Calculated properties

compound, space group, case, functional, remark, result
amorphous Si3N4 with 4.3 NH2 and 4.3 NH per nm², -, "reaction [C5H8O2]H* + RuO4 → [C5H8O2]ORuO2(OH)* at a full inhibitor layer of pivalic acid (bound by tBuCOOH + NH2* → C5H9O2* + NH3; 3.4 per nm²), 1.16 nm² cell", r²SCAN+rVV10, an unconfirmed saddle; one patch of a glass that a learned potential made; the slab has a lower form, QTAIM charge of the reacting C atom at the transition state -0.07 e; QTAIM charge of the reacting H atom at the transition state 0.43 e
"Ru (0001), bare", -, "reaction C3H8ClSi* + H2O → SiMe3Cl + OH* at a full inhibitor layer of chlorotrimethylsilane (bound by SiMe3Cl → SiC3H8Cl* + ½ H2; 1.9 per nm²), lateral cell area: 1.57 nm²", r²SCAN+rVV10, this method missed its lab check on layers' densities and losses; some of the layer's molecules broke further as it was packed; the reference surface relaxed to a lower form; the surface rearranged as it relaxed, "reaction energy before product desorption, relative to the separated reactants -0.12 eV; reaction energy between isolated reactants and isolated products 0.23 eV; net reaction energy with reactants and products at infinite separation and the surface annealed -0.04 eV; energy of desorption of the volatile product 0.35 eV"
one Zn atom on free-standing single-layer 1H-MoS₂ with 3 vacant S columns around one ring, -, at its adsorption site, r²SCAN+rVV10, -, Bader charge on the Zn atom 0.13 e; Hirshfeld spin moment of Zn 0.00 μB; total spin magnetic moment 0 μB; nearest-neighbour Zn–Mo distance 2.56 Å
"slab model of the monoclinic ZrO₂ (001) surface (P21/c, free-standing, 3 cation layers)", -, clean surface, r²SCAN+rVV10, not checked against measurements; it may have no barrier to the lower form; only metastable, "out-of-plane distance between metal-ion layers 1 and 2, numbered from the termination with the higher vacuum level 2.662 Å; out-of-plane distance between metal-ion layers 2 and 3, numbered from the termination with the higher vacuum level 2.636 Å"
gaseous HfCl(NH2)2, -, name: diamidochlorohafnium, CCSD(T)//ωB97X-D3(BJ), not checked against measurements, vertical ionization energy 6.61 eV; adiabatic ionization potential 6.48 eV; EA_vert 0.59 eV; EA_ad 0.75 eV; vertical electron detachment energy of the anion 0.84 eV
the gas-phase dissociative electron attachment e⁻ + AlHEt2 → AlHEt⁻ + C2H5, -, -, PBE0-D3(BJ)//ωB97X-D3(BJ), not checked against measurements, thermochemical reaction threshold ΔE(0 K) 2.17 eV
cubic boron monophosphide, -, "La atom occupying a B lattice site, neutral, La relaxed off-center", HSE06, "from a small supercell, whose images affect the defect strongly; rough, as an atom is too loosely held to be harmonic; the force constants are rough", La–P stretching force constant for the 3 nearest P atoms among the neighbors of La and of its initial site 12.1 eV/Å²; La–B stretching force constant for the 2 nearest B atoms among the neighbors of La and of its initial site 3.5 eV/Å²; radial force constant for the 4th shortest La–P contact (counting P atoms neighbouring La or its unrelaxed site) 8.3 eV/Å²
isolated neutral He–Ag diatomic system, -, "lowest state found, referenced to the free atoms", scalar-relativistic LDA, not checked against measurements, interaction energy at a separation of 2.2 Å 0.119 eV; interaction energy at a separation of 2.4 Å 0.052 eV; interaction energy at a separation of 2.6 Å 0.017 eV; interaction energy at a separation of 2.8 Å -0.001 eV
indium gallium zinc oxide, P2/m, "Li atom occupying a Zn lattice site, -1 charge state, Ga and Zn arranged in ordered rows", r2SCAN, -, average Bader charge of 4 O atoms 2.0 Å from the defect center -1.31 e; Bader charge of one O atom 2.4 Å from the defect center -1.31 e; average Bader charge of 2 Ga atoms 3.1 Å from the defect center 1.93 e; Bader charge of one Zn atom 3.2 Å from the defect center 1.34 e; average Bader charge of 2 Zn atoms 3.3 Å from the defect center 1.32 e; average Bader charge of 4 Ga atoms 3.3 Å from the defect center 1.92 e
gas-phase dissociative ionization e⁻ + BH2(NHMe) → BH(NHMe) + H⁺ + 2 e⁻, -, -, ωB97M-V//ωB97X-D3(BJ), not checked against measurements, thermochemical reaction threshold ΔE(0 K) 18.02 eV
isolated neutral N–Cd diatomic system, -, "most stable electronic state found, plus sign indicates excess positive charge on the Cd side", scalar-relativistic r²SCAN, -, electric dipole moment μ(r = 0.45 Å) -2.62 D; electric dipole moment μ(r = 0.5 Å) -2.05 D; electric dipole moment μ(r = 0.6 Å) -1.82 D; electric dipole moment μ(r = 0.7 Å) -1.91 D; electric dipole moment μ(r = 0.8 Å) -1.76 D; electric dipole moment μ(r = 0.9 Å) -1.33 D
α-cristobalite SiO₂(101) surface with 2.4 trimethylsiloxy groups/nm² and 2.4 OH/nm², -, "etch step (*O)Si(CH3)3 + SF4(g) → (*O)SiF(CH3)2 + CH3(SF3)(g) (SF4 replacing CH3), lateral cell area of 1.63 nm²", transition-state theory on r²SCAN+rVV10, this method missed its lab check on barriers; a lower path may exist, "log10 of the rate in s⁻¹ at which a free site reacts over the barrier with the gas at 1 Torr, 25 °C -30.4; log10 of the rate in s⁻¹ at which a free site reacts over the barrier with the gas at 1 Torr, 250 °C -17.1; log10 of the rate in s⁻¹ at which a free site reacts over the barrier with the gas at 1 Torr, 600 °C -9.9; common logarithm of the elementary-step rate constant in s⁻¹ at 25 °C, referenced to the adsorbed state -23.9; common logarithm of the elementary-step rate constant in s⁻¹ at 250 °C, referenced to the adsorbed state -8.6; common logarithm of the elementary-step rate constant in s⁻¹ at 600 °C, referenced to the adsorbed state -0.5"
substitutional P impurity at a lattice site 2.2 Å beneath the (110) surface of W, -, -, rev-vdW-DF2, -, height of the phosphorus atom over the uppermost atoms of the pristine surface -2.15 Å; P displacement from the ideal lattice site 0.03 Å; P–W NN distance 2.60 Å; P Bader charge -0.74 e; maximum host-atom displacement 0.10 Å
bimolecular gas-phase abstraction step H + RuCl₂(CO)₃ → RuCl(CO)₃ + HCl, -, -, PBE0-D3(BJ)//ωB97X-D3(BJ), the same calculation in ωB97M-V missed its lab check on activation energies, H(TS) − H(separated reactants) at 298 K on the doublet (S = 1/2) surface -93.0 kJ/mol
"mono-F-terminated Si(111), one F per top-layer Si", -, "etch step (*Si)3Si• + CH3Cl(g) → (*Si)3SiCl + CH3(g) (the dangling bond taking Cl from CH3Cl), lateral cell area of 1.15 nm²", HSE06-D3(BJ)//r²SCAN+rVV10 with a CCSD(T) cluster correction, this method missed its lab check on barriers; semilocal DFT tends to lower or remove radicals' barriers, "activation energy E_a, referenced to the adsorbed state 0.51 eV; transition-state energy relative to the separated reactants 0.20 eV; barrier for the reverse step, starting from the adsorbed products 0.77 eV; highest overall barrier between any state and a later state, with the desorption step counted 0.51 eV"
gas-phase dissociative electron attachment e⁻ + AlPhCl → AlPh⁻ + Cl, -, -, PBE0-D3(BJ)//ωB97X-D3(BJ), not checked against measurements, thermochemical reaction threshold ΔE(0 K) 3.30 eV
"Si0.5Ge0.5(100)-(2×1), with one Cl on each dimer atom", -, "SiH4 adsorbed, 1.22 nm² cell", transition-state theory on HSE06-D3(BJ)//r²SCAN+rVV10, not checked against measurements; one random arrangement of the alloy, "Arrhenius activation energy E_a,des for desorption of the intact molecule, T = 250 °C 0.07 eV; 150 °C rate constant for desorption as the intact molecule, as log10(k/s⁻¹) 12.2; 250 °C rate constant for desorption as the intact molecule, as log10(k/s⁻¹) 12.4; 350 °C rate constant for desorption as the intact molecule, as log10(k/s⁻¹) 12.4; 450 °C rate constant for desorption as the intact molecule, as log10(k/s⁻¹) 12.5"
isolated neutral Ge–I diatomic system, -, "lowest-lying state found, rV(r)/(Z_1Z_2) in atomic units", scalar-relativistic r²SCAN, not checked against measurements, V(r)/[Z₁Z₂e²/(4πε₀r)] at a separation of 0.3 Å 0.124; V(r)/[Z₁Z₂e²/(4πε₀r)] at a separation of 0.35 Å 0.0978; V(r)/[Z₁Z₂e²/(4πε₀r)] at a separation of 0.4 Å 0.0787; V(r)/[Z₁Z₂e²/(4πε₀r)] at a separation of 0.45 Å 0.0623; V(r)/[Z₁Z₂e²/(4πε₀r)] at a separation of 0.5 Å 0.0499; V(r)/[Z₁Z₂e²/(4πε₀r)] at a separation of 0.6 Å 0.0336
fluorine transfer from adsorbed MoF₆ to the Si-terminated (10-11) surface of hexagonal MoSi₂ to form adsorbed MoF₅, -, -, RPBE//rev-vdW-DF2, this method puts whole depositions too far uphill; the surface itself rearranges, "reaction energy E_rxn, non-interacting separate adsorbates -0.50 eV"
wurtzite AlN(0001) thin film sandwiched between MoSi₂(110) electrodes under short-circuit conditions, -, "8 cation planes thick, tetragonal MoSi2 strained to fit the film, abrupt single-domain model", PBEsol with a finer k-mesh on r²SCAN+rVV10 geometries, the same calculation in HSE06 missed its lab check; an electrode reconstructed, electron Schottky barrier height with polarization pointing away from the interface 2.33 eV; electron SBH at the interface on the head side of the polarization vector 2.29 eV; φ_Bp at the interface where P points from the electrode into the film 1.88 eV; hole barrier height for polarization directed toward the interface 1.93 eV
wurtzite beryllium monoxide, -, As atom occupying an O lattice site, r2SCAN, -, "r_min(As–Be), charge state q = +1 2.02 Å; arsenic displacement from the lattice site in the +1 charge state 0.07 Å; r_min(As–Be), charge state q = 0 1.97 Å; arsenic displacement from the lattice site in the 0 charge state 0.08 Å; r_min(As–Be), charge state q = -1 1.95 Å; arsenic displacement from the lattice site in the -1 charge state 0.01 Å"
MoO₂Br₂* → MoO₂Br* + Br* on Mo(110) precovered with 10.7 O/nm², -, simulation cell of 1.12 nm² in the surface plane, r²SCAN+rVV10//rev-vdW-DF2, "the same calculation in rev-vdW-DF2 missed its lab check on clean surfaces' barriers; the layer has a lower arrangement that the search missed; the barrier may be too high, as the path starts above the reactants' lowest state; the layer rearranges into a higher form than its reference, and a lower one may exist", "apparent activation energy relative to the gas-phase reactant -2.81 eV; transition-state destabilization relative to the clean surface, both energies referenced to the gas (positive = less stable) 2.94 eV"
gaseous Ga2Cl4H2, -, "from the crystal with space group C2/c, 2 formula units per primitive cell", rev-vdW-DF2, -, net dipole moment 0.00 D; lowest harmonic frequency 6 cm^-1; average Ga-Cl bond distance 2.282 Å
non-crystalline In-Ga oxide of metal composition In:Ga = 1:1, -, "Ga atom (neighbours O at 1.84, 2.00, 2.00 and 2.05 Å; H at 1.64 Å; nearest metal In at 3.29 Å; 1.64 Å from the defect) at an O vacancy holding one H (charge -1; as H on metal; the missing O was bonded to 1 In and 2 Ga; nearest metals In at 1.5 Å, Ga at 1.7 Å, Ga at 2.7 Å, Ga at 3.5 Å and In at 3.7 Å)", LAK ΔSCF on r²SCAN geometries, "not checked against measurements; a learned potential made the glass; metals trap two of the electrons, and in HSE06 such forms are almost never as stable as charge +1; without the cell's charged background, about 0.2 eV higher per unit of positive charge", Ga 2p core-level shift (CLS) from the mean Ga binding energy in the pristine film 0.14 eV